Simulation summary

With DFT (r2SCAN), we obtain for SrCaZnAs2 (#36) a volume of 25.1 Å³/atom.

With DFT (PBEsol), we obtain for CsZn2 (#74) a volume of 35.9 Å³/atom.

With TM, we obtain for ZrTiGe (#189) a density of states within about 0.2 eV of the Fermi level of 0.607 states/eV per atom.

Calculations on AlB2PAs2 (Imm2) (at 5 GPa) with DFT (r2SCAN) yield a lattice constant a of 3.469 Å, a lattice constant b of 10.42 Å, a lattice constant c of 5.036 Å, a density of 4.185 g/cm³, a mean distance to the nearest neighbour of 2.051 Å and a shortest distance from P to its first shell of neighbours of 1.958 Å.

Calculations on Ga2SiO5 (#58) with DFT (r2SCAN) yield a volume of 11.6 Å³/atom.

With PBEsol+D3(BJ), we obtain for NaLi2PBr6 (#148) a hole mass (harmonic mean over directions) of 2.028 m_e.

With DFT (r2SCAN), we obtain for CdGePAs (#160) a density of states within about 0.2 eV of the Fermi level of 0.152 states/eV per atom and a mean Fermi velocity of 3.557 10⁵ m/s.

With DFT (PBEsol), we obtain for Zr2AlSiGe (#44) a density of states within about 0.2 eV of the Fermi level of 0.415 states/eV per atom, a shear modulus (Hill average) of 78.88 GPa, a Young's modulus (Hill average) of 197.7 GPa, a Poisson's ratio (Hill average) of 0.253, a longitudinal speed of sound in a polycrystal of 6.339 km/s and a transverse speed of sound in a polycrystal of 3.644 km/s.

Calculations on A15 Ta3Au (uniaxially strained by +0.5% along [001]) with MACE-MPA-0 (machine-learned potential) (remark: without LO-TO splitting) yield a top optical phonon of 88 cm-1.

With DFT (r2SCAN), we obtain for Hg3S2Se (Immm) a bulk modulus of 73 GPa.

Calculations on Be2HgZnS4 (#156) with hybrid DFT (HSE06) yield a volume of 18.3 Å³/atom.

Calculations on Ta2W2Al (#139) with hybrid DFT (HSE06) (remark: without LO-TO splitting) yield a top optical phonon of 318 cm-1.